Computed values

Formula, Space group, Theory, Volume [Å³ per atom]
Ru2CuAl6, C2/c, HSE, 16.5